Computed values

According to DFT-r2SCAN, Cs2Sb2STe3 (P1) has a lowest optical phonon at the zone centre (negative if imaginary) of 20.08 cm⁻¹, a mean electronic relative permittivity of 5.892 and a long-wavelength refractive index (mean over directions) of 2.427.
At the DFT-PBEsol level, tungsten arsenide (WAs2) (C2/m) (under uniaxial strain of +1% in the [010] direction) shows a lowest optical phonon at the zone centre (negative if imaginary) of 118.7 cm⁻¹.
According to MACE-MPA-0 (machine-learned potential), strontium cadmium tin oxide (SrCdSn2O6) (R3) has a lowest optical phonon at the zone centre (negative if imaginary) of 86.77 cm⁻¹.
At the DFT-r2SCAN level, indium aluminum phosphide (In3Al2P5) (R3m) shows a lowest optical phonon at the zone centre (negative if imaginary) of 43.67 cm⁻¹, a mean lattice thermal conductivity at 300 K of 29.10 W/(m K), a lattice thermal conductivity across the c axis at 300 K of 35.38 W/(m K) and a mean lattice thermal conductivity at 300 K with a single isotope of each element of 29.19 W/(m K).
At the HSE12s level, the Ta-Pt compound Ta2Pt (I4/mmm) shows a lowest optical phonon at the zone centre (negative if imaginary) of 103.0 cm⁻¹.
At the DFT-PBEsol level, Zn2Ga3AlO8 (R-3m) (+3% biaxial strain in the (0001) plane, other dimensions held) shows a lowest optical phonon at the zone centre (negative if imaginary) of 128.1 cm⁻¹, a mean electronic relative permittivity of 4.213, a long-wavelength refractive index (mean over directions) of 2.052 and a birefringence (extraordinary less ordinary index) of -0.042.
According to DFT-r2SCAN, the Zr-Ga compound ZrGa2 (P6/mmm) ([0001], [11-20] shear strain component = +1.5%) has a lowest optical phonon at the zone centre (negative if imaginary) of 24.02 cm⁻¹.
At the DFT-r2SCAN level, the Sr-Al-Sn compound SrAlSn3 (I4mm) shows a lowest optical phonon at the zone centre (negative if imaginary) of 48.30 cm⁻¹.